Calculated properties

Compound, Space group, System, Method, Mean outward shift of the defect site's first shell of neighbours [Å], Largest shift of a host atom [Å]
GeSi3C3Sn, P3m1, "neutral Ge vacancy, 32-atom cell", DFT-PBEsol, -0.418, 0.469
zinc-blende GaP, F-43m, "neutral Ga vacancy, 32-atom cell", DFT-PBEsol, -0.151, 0.151
NbMoSe4, P-6m2, "neutral Mo-on-Nb antisite, periodic cell with 24 atoms", r2SCAN+D3(BJ), -0.039, 0.082
ordered Mg0.5Hg0.5S, R3m, "neutral vacancy on the S sublattice (next to 3 Hg and 1 Mg), periodic cell with 28 atoms", DFT-PBE, -0.320, 0.634
Ti3MoSi2C6, C2, "neutral vacancy on the Si sublattice, periodic cell with 36 atoms", DFT-r2SCAN, 0.342, 0.364
wurtzite MgTe, P63mc, "neutral Mg vacancy, 36-atom cell", DFT-r2SCAN, -0.048, 0.143
manganous oxide, R-3m, "neutral vacancy on the Mn sublattice, (0001)-oriented, in-plane biaxial strain of +4.5%, supercell size 32 atoms", DFT-PBE, 0.233, 0.491
In3Ga2As5, Cm, "neutral In vacancy (site 1 of 2), 30-atom cell", DFT-r2SCAN, -0.339, 0.420